Q: What does DFT-HSE06 give for Ti on B's site in BN (space group F-43m) (charge 0, spin 1/2, about D2d symmetry)?
A: The sum of B atomic spin populations is 0.07 electrons, the sum of N atomic spin populations is 0.08 electrons and the sum of Ti atomic spin populations is 0.85 electrons.